First-principles data

| Formula | Space group | System | Functional | Remark | Result |
|---|---|---|---|---|---|
| InSbSeSTe | - | two-dimensional (2D) nanosheet | PBE+D3 | doubtful | electron affinity 5.10 eV |
| CaGa4O7 | C2/c, no. 15 | neutral vacant O site (VO) (site 1 of 4), 24-atom simulation cell, with respect to the elemental phases | MACE-MPA-0 (machine-learned potential) | - | defect formation energy 4.17 eV |